single silicon atom on the (100) face of tantalum; r2SCAN+rVV10; distance to the nearest Ta atom (at the easiest hop's saddle): 2.46 Å; height above the clean surface's outermost atom (at the easiest hop's saddle): 1.47 Å; Bader charge (at the easiest hop's saddle): -0.67 e; magnitude of its Hirshfeld spin moment (at the easiest hop's saddle): 0.00 μB